Tl₃RhPa₂Se₆ [C2/m, #12] by r2SCAN+rVV10 => distance between the nearest rhodium and selenium atoms 2.57 angstrom, distance between the nearest protactinium and selenium atoms 2.87 angstrom, distance between the nearest thallium and selenium atoms 2.94 angstrom, nearest-neighbour spacing d(Tl–Tl) 3.39 angstrom
monoclinic nickel rhodium selenide (NiRhSe$_4$) [P2/m, no. 10] by r2SCAN+rVV10 => interband contribution to ε$_2$ at 3 eV 13, interband contribution to ε$_2$ at 5 eV 4.5
orthorhombic LaSiP$_3$ [Pna2$_1$, no. 33] by r2SCAN + SOC => valence-band spin splitting 1 meV, conduction band spin-splitting energy 1 meV
hexagonal lanthanum zinc gallium germanide (La$_3$ZnGa$_3$Ge$_2$) [P-62m, no. 189] by r²SCAN => ħω_p (intraband, unscreened) 2.13 eV, minimum unscreened plasma energy over polarizations 2.03 eV, lowest plasmon energy 13.48 eV, solar-weighted absorptance of an optically thick sample 39 %, light transmittance τ$_v$ of a 10 nm layer 13 %, spectral width of the hyperbolic regime 0.00 eV
FrRa2Zn2F9 [R3m] by r2SCAN shifted to the HSE06 gap => static refractive index n(0) 1.59, ε$_∞$ 2.53, refractive index at 589 nm 1.60, birefringence Δn at long wavelengths 0.004, optical anisotropy Δn (589 nm) 0.005, Abbe value 89
Ti2CrCoIr2Ga2 [P-4m2] by r²SCAN => resistivity–mean free path product along the worst axis 105 ×10⁻¹⁶ Ω m², degree of spin polarization of the current -90 %
Ba2Mg3In4Ga [P-4m2] by r²SCAN => ratio of absorption cross-section to particle volume for a small sphere suspended in water at wavelengths of 400 to 700 nm 16 μm²/μm³, ratio of absorption cross-section to particle volume for a small sphere suspended in water at wavelengths of 700 to 1350 nm 6.7 μm²/μm³
triclinic intermetallic Au$_5$Al$_2$Sn$_2$ [P-1, no. 2] by r²SCAN => average Bader charge of Au -1.06 e, average Bader charge of Al 1.93 e, average Bader charge of Sn 0.71 e
LaY2Mg3Rh2Pt [Amm2] by r²SCAN => Rh 4d electron count per atom (filled states) 8.6, occupied Rh 4d band centre relative to E$_F$ -2.30 eV, Pt 5d electron count per atom (filled states) 9.3, occupied Pt 5d band centre relative to E$_F$ -3.57 eV
monoclinic C$_{14}$H$_{14}$O$_3$ [P2$_1$, no. 4] by r2SCAN+rVV10 => atomic volume 9.1 Å3/atom
tetragonal copper indium sulfide (CuIn$_5$S$_8$) [P-42m, no. 111] by r²SCAN => V$_{zz}$ at the Cu nucleus -1.32 ×10²¹ V/m², Cu quadrupolar asymmetry parameter η$_Q$ 0.00, unsigned quadrupole coupling constant (QCC) of Cu 7.04 MHz, highest Cu NQR frequency 3.52 MHz
ScRhPt₂ [P4/mmm, #123] by r²SCAN => elastic constant C$_{11}$ 322 GPa, elastic constant C$_{12}$ 162 GPa, elastic constant C$_{13}$ 163 GPa, elastic constant C$_{33}$ 322 GPa, elastic constant C$_{44}$ 136 GPa, elastic constant C$_{66}$ 133 GPa